Calculated properties

triclinic LiHg₂Br₅ (P1, no. 1) | HSE | calculated E_g 3.07 eV
monoclinic YGeF₇ (P2₁, no. 4) | r²SCAN | electron effective mass 0.84 m0
orthorhombic perovskite barium plumbate | r²SCAN | heat of formation -1.92 eV per atom
CePdGe (Pnma) | r²SCAN | heat of formation -0.99 eV per atom